Calculated properties

| Crystal | Space group | Case | Theory | Remark | Result |
|---|---|---|---|---|---|
| V8Sn | I4/mmm | (101) surface, 11.5 Å film | HSE06 | - | theoretical band-gap energy 0.00 eV |
| YbAu2 | No. 139 | (110) slab, 12.9 Å thick layer | r²SCAN | - | work function Φ 3.42 eV |
| Pd4Au2Ag | P1 | neutral Ag vacancy (next to 2 Ag, 2 Au and 8 Pd), 28-atom cell | MGGAC | - | DOS within ~0.4 eV of E_F 0.995 states/eV per atom |
| Sr4IrO6 | No. 167 | Cl dopant on an O site (ClO), 8.33% Cl doping | BLYP | - | net magnetic moment of the simulation cell (spin only) 1 Bohr magnetons; maximum atom-resolved spin moment 0.490 Bohr magnetons |
| VCrFeGa | No. 216 | - | r²SCAN | doubtful | cell parameter a 5.834 Å |
| Ta3W2Mo3 | Immm | (010) surface, 6.7 Å film | GGA-PBEsol | - | DOS within ~0.2 eV of E_F 0.938 states/eV per atom |
| Ti3Ir2In3 | P-62m | (10-10) surface, 12.6 Å film | GGA-PBEsol | - | DOS within ~0.2 eV of E_F 0.590 states/eV per atom |
| Ba3V4O13 | No. 15 | H dopant on an O site (H_O) (site 1 of 7), 1 of 26 replaced | DSH | - | theoretical energy separation between the highest filled and lowest empty states 4.219 eV; net magnetic moment of the simulation cell (spin only) 1 Bohr magnetons; maximum atom-resolved spin moment 0.468 Bohr magnetons |
| W2P3 | No. 12 | (100) slab, 10.4 Å thick layer | LDA | - | work function Φ 5.55 eV |
| Mg2Ru2Sn | - | (100) film, with a thickness of about 10 Å, orientation given in the ordered crystal's own axes | LDA | - | DOS within ~0.2 eV of E_F 1.022 states/eV per atom |
| V5Pd | No. 12 | Nb dopant on a vanadium site (Nb_V) (site 2 of 3), 1 of 20 replaced | GGA-PBEsol | - | DOS within ~0.4 eV of E_F 1.043 states/eV per atom |
| CaCu2O3 | No. 59 | F dopant on an O site (FO) (4-fold site), 1 of 24 replaced | HSE06 | doubtful: the cells may differ in a second way, such as a distortion that only some of them made, so their differences needn't come from the stated change | DOS within ~0.4 eV of E_F 0.137 states/eV per atom |
| Zr2ZnC | No. 63 | (001) slab, 6.8 Å thick layer | r²SCAN | - | mean distance to the closest neighbouring atom 2.364 Å; z_max − z_min of the slab's atomic positions 4.681 Å; separation of the closest pair of atoms 2.269 Å |
| K7RbPd4S4Se4 | No. 1 | - | mBEEF | doubtful: it includes the strain energy of another functional's geometry | formation energy referenced to the Cm phases of Rb2PdSSe and K2PdSSe 1.683 meV atom⁻¹ |
| CuZn3Ga | No. 63 | (010) slab, 17.2 Å thick layer | optPBE-vdW | - | DOS within ~0.2 eV of E_F 0.288 states/eV per atom |
| Sr3MgIn2 | P4/mmm | - | GGA-PBEsol | doubtful | DOS within ~0.2 eV of E_F 0.725 states/eV per atom |
| rock salt niobium(IV) carbide | No. 225 | N dopant on a C site (NC), 25% N doping | LDA | - | DOS within ~0.4 eV of E_F 0.386 states/eV per atom |
| CaNbRh2 | No. 123 | (110) slab, 11.1 Å thick layer | rev-vdW-DF2 | doubtful: it includes the strain energy of another functional's geometry | specific surface energy 1.47 J/m^2 |
| Y2Pt9Sb | No. 123 | Zr dopant on an Y site (ZrY), 1 of 4 replaced | r²SCAN | - | substitutional energy -0.23 eV |
| La2Pd2In | P4/mbm | (100) surface, 7.8 Å film | MVS | doubtful | DOS within ~0.2 eV of E_F 0.683 states/eV per atom |
| Cs3Au2I | No. 123 | Zn dopant on an Au site (ZnAu), 12.5% Zn doping | DD-RSH-CAM | - | theoretical energy separation between the highest filled and lowest empty states 0.000 eV |
| A15 Nb3Pt | - | Mo dopant on a Pt site (MoPt), 1 of 8 replaced | r²SCAN | - | cell parameter a 5.177 Å; ⟨d_NN⟩ (dopant site, 12-fold coordination) 2.881 Å; change in average atomic volume 0.351 % |
| La2GeI2 | No. 164 | sheet, layer count 2 | rVV10 | doubtful | directional harmonic mean hole mass ⟨1/m_h*⟩⁻¹ 0.319 mₑ |
| InAl2P2As | No. 186 | (10-10) slab, 6.9 Å thick layer | HISS | - | theoretical minimum direct energy gap 2.161 eV |